compound; space group; case; functional; remark; result
free-standing ZrO2 slab (parent phase: monoclinic P21/c, orientation: (100), cation layers: 6); -; with 1 × (O replaced by 2 F) on each face per 28 Å² cell; PBEsol on r2SCAN+rVV10 geometries; not checked against measurements; "surface energy (mean of both faces, relative to the crystal and free HF and H2O at 0 K) 0.33 J/m²; energy relative to the bulk monoclinic (P21/c) phase and free HF and H2O at 0 K 95.1 meV per cation; energy change from the bare film (per O replaced by 2 F, taking up HF and giving off H2O, negative if favorable) -2.190 eV; magnitude of the difference between its faces' vacuum levels 0.01 eV"
decomposition of surface-bound NHNH to 2 surface-bound NH fragments on nitrogen/titanium-terminated TiN(100); -; -; rev-vdW-DF2; this method missed its lab check; "activation barrier from the adsorbed reactant 1.61 eV; energy of the transition state relative to the gas-phase reactant -0.43 eV"
gas-phase dissociative ionization e⁻ + Mo(tBu)F5 → Mo(tBu)F4 + F⁺ + 2 e⁻; -; -; r2SCAN-D4//ωB97X-D3(BJ); not checked against measurements; thermochemical threshold energy at 0 K 21.28 eV
a-InGaZnO4; -; O atom (bonded to 1 In, 1 Ga and 1 Zn at 1.89 to 2.12 Å), defect-free, quenched sample 1; LAK on r2SCAN geometries; "such values missed their lab check; a learned potential made the glass"; quadrupole coupling C_Q of ¹⁷O -2.99 MHz
rearranged F-bearing amorphous SiO2 surface in which 0.7 O atoms per nm² have each been replaced by 2 F; -; reaction O(surface) + F2(g) → 2 F(surface) + 1/2 O2(g), 1.45 nm² cell; r2SCAN+rVV10; "not checked against measurements; one patch of a glass that a learned potential made"; mean reaction energy (from zero up to this coverage) -4.50 eV
vapor-phase elimination of atomic H from MoH5 to give MoH4; -; -; CCSD(T)//ωB97X-D3(BJ); not checked against measurements; bond dissociation energy at 0 K 2.16 eV
beta-Si3N4; -; Ti–H complex (Ti(Si)–H(i)), charge 0, Cs symmetry, local vibrational mode: the 2nd highest of 3, a bend or wag of H across its bond to N; r²SCAN; may lie within the host's longitudinal optical band; "harmonic wavenumber 1141 cm-1; harmonic wavenumber (¹⁵N in place of ¹⁴N at an N 1.03 Å from the defect's H) 1136 cm-1"
Cu/Al(111) (single adatom, B step, triangular microfacet); -; -; GGA-PBEsol; -; energy at the step's foot relative to the terrace -0.937 eV
bare Au(111); -; ordered monolayer of the alkyne C10H18 (R-C≡CH → RCC* + ½ H2, R = octyl), 5.49 molecules per nm², 2 per cell; BEEF-vdW on rev-vdW-DF2 geometries; "this kind of calculation missed its lab check; such changes were mostly too negative; without the herringbone reconstruction"; change in work function on coating -2.06 eV
Pd3In; Pm-3m; r2SCAN structure; r2SCAN + SOC + Boltzmann transport with a constant mean free path; not checked against measurements; "transverse orbital magnetoresistance Δρ/ρ (averaged over three axes, with field times mean free path at 100 T nm) 1.1 %; transverse orbital magnetoresistance Δρ/ρ (averaged over three axes, with field times mean free path at 1000 T nm) 36 %; longitudinal orbital magnetoresistance Δρ/ρ (averaged over three axes, with field times mean free path at 100 T nm) 0.49 %; longitudinal orbital magnetoresistance Δρ/ρ (averaged over three axes, with field times mean free path at 1000 T nm) 13 %"
5-atom molybdenum nucleus on the surface of monolayer MoSe2; -; lowest form found, unreacted with the surface; r2SCAN+rVV10; this method missed its lab check; "binding energy per atom against isolated adatoms (positive if bound) 2.05 eV; energy per atom relative to the bulk metal 2.97 eV; binding energy per atom against free atoms (positive if bound) 3.01 eV"
vacant O site in amorphous In–Zn oxide (In:Zn = 2:1); -; 168-atom sample no. 7; r²SCAN; "a learned potential made the glass; not checked against measurements; the RPA puts such levels lower in energy"; transition level below conduction band (+2/0, between each charge's most stable site) -0.59 eV
Ge-doped monoclinic ZrO2 (P21/c) with 9.38% of cation sites substituted; -; stress-free, one quasi-random Zr29Ge3O64 cell; r2SCAN+rVV10; the monoclinic phase is strongly distorted; "mean Born effective charge of Ge 4.35 e; mean Born effective charge of Zr 5.28 e; mean Born effective charge of O -2.59 e"
amorphous indium gallium zinc oxide with an atomic ratio of In:Ga:Zn = 4:1:1; -; "Ga atom (bonded to 4 O; 2.71 Å from the defect) at an O vacancy holding one H (charge -1; as H on metal; the missing O was bonded to 3 In and 1 Ga; nearest metals In at 1.6 Å, In at 1.7 Å, In at 2.5 Å, In at 3.3 Å and In at 3.4 Å)"; r²SCAN; "not checked against measurements; a learned potential made the glass; it may ionize in a larger cell; metals trap two of the electrons, and in HSE06 such forms are almost never as stable as charge +1; without the cell's charged background, about 0.2 eV higher per unit of positive charge; with the core hole its sign may differ"; "initial-state Ga 1s binding-energy shift (relative to its element's mean in the defect-free film) -0.66 eV; initial-state Ga 1s binding-energy shift (relative to the same atom without the defect) -0.65 eV"
Si27C18O45H54 model of organosilicate glass (SiCOH) with a methyl-to-silicon ratio of 2:3; -; reaction Si-CH3 + H2 → Si-H + CH4 of one molecule with one Si-CH3 bond, mean over 3 typical bonds; rev-vdW-DF2 on r2SCAN+rVV10 geometries; "barely checked against measurements; the glass is a bond-switching model; probably about 0.2 eV too low, to judge by coupled cluster on molecules"; "transition-state energy (relative to the free gas and the empty glass) 2.95 eV; activation barrier (from the molecule's lowest state beside the bond) 3.05 eV"
one Cu atom on free-standing pristine monolayer InSe; -; at the transition state for passing through; r2SCAN+rVV10; -; "distance from the sheet's mid-plane 1.43 Å; Bader charge of Cu 0.01 e; Hirshfeld moment of Cu 0.20 μB; net spin moment 1 μB; shortest Cu-Se distance 2.52 Å; shortest Cu-In distance 2.53 Å"
splitting of Si(CH3)3(OH)* into co-products Si(CH3)2(OH)* and CH3* on the (0001) face of ruthenium; -; -; harmonic transition-state theory on rev-vdW-DF2; this method missed its lab check on barriers; "log10 of the forward rate constant in s⁻¹ (200 °C) 3.3; log10 of the forward rate constant in s⁻¹ (300 °C) 4.7; log10 of the forward rate constant in s⁻¹ (400 °C) 5.7; log10 of the backward rate constant in s⁻¹ (300 °C, per site at unit coverages) -1.6; log10 of the reaction probability per collision from the gas (300 °C) -4.3"
Nb3Al2N; P4132; r2SCAN structure; r2SCAN + SOC + Boltzmann transport with a constant mean free path; not checked against measurements; "transverse orbital magnetoresistance Δρ/ρ (averaged over three axes, with field times mean free path at 100 T nm) 6.4 %; transverse orbital magnetoresistance Δρ/ρ (averaged over three axes, with field times mean free path at 1000 T nm) 150 %; longitudinal orbital magnetoresistance Δρ/ρ (averaged over three axes, with field times mean free path at 100 T nm) 3.2 %; longitudinal orbital magnetoresistance Δρ/ρ (averaged over three axes, with field times mean free path at 1000 T nm) 37 %"
non-crystalline In-Zn oxide of metal composition In:Zn = 1:1; -; 90 O atoms, defect-free, quenched sample 4; HSE06 on r2SCAN geometries; "such values missed their lab check; a learned potential made the glass"; "mean size of the quadrupole coupling C_Q of ¹⁷O (over all) 2.70 MHz; mean size of the quadrupole coupling C_Q of ¹⁷O (over the 13 bonded to 3 metals) 4.37 MHz; mean size of the quadrupole coupling C_Q of ¹⁷O (over the 73 bonded to 4 metals) 2.42 MHz; mean size of the quadrupole coupling C_Q of ¹⁷O (over the 4 bonded to 5 metals) 2.37 MHz"
Si44N62H26 supercell representing amorphous SiN:H with 20 at% H; -; one CO2 molecule, at one cell's lowest site, centred 1.85 Å from the nearest atom of the undisturbed glass, closest contact O to H 2.11 Å; PBE0-D3(BJ) on r2SCAN+rVV10 geometries; "not checked against measurements; the glass is a bond-switching model; for the intact gas, which may also react with the glass"; solution energy (from the free gas, negative if bound) 0.31 eV
CO adsorbate on a bare m-HfO2(-111) slab; -; coverage 0.76 per nm², intact; r2SCAN+rVV10; -; adsorption energy (negative if bound) -0.62 eV
the transition state for diffusion of N into the Mo(110) surface; -; the most weakly bound atom of an adsorbed layer of 5.3 N atoms/nm² (3 per cell), with the others left on the surface, between its most stable site on the surface and that up to 2.15 Å deep; rev-vdW-DF2; -; "vibrational frequency of N in the fixed host (lower of two modes across the path) 417 cm⁻¹; vibrational frequency of N in the fixed host (higher of two modes across the path) 670 cm⁻¹"
one Mo adatom on a free-standing one-layer h-BN sheet with a single B vacancy whose 3 rim atoms are O in place of the host atoms; -; -; rev-vdW-DF2 on r2SCAN+rVV10 geometries; "not checked against measurements; assumes that the spin changes freely"; barrier to pass through the sheet from where it lands 2.51 eV
amorphous Ga2O3; -; O atom (neighbours Ga at 1.83 Å (which has 4 O), Ga at 1.83 Å (4 O), Ga at 2.02 Å (6 O)), defect-free, quenched sample 1, 1 eV broadening, energy scale calibrated to ZnO's measured peak; r2SCAN with a full core hole; "not checked against measurements; a learned potential made the glass"; "peak cross-section of the O K-edge absorption (1st of 4 peaks) 0.91 Mb; peak cross-section of the O K-edge absorption (2nd of 4 peaks) 0.98 Mb; peak cross-section of the O K-edge absorption (3rd of 4 peaks) 0.99 Mb; peak cross-section of the O K-edge absorption (4th of 4 peaks) 0.46 Mb"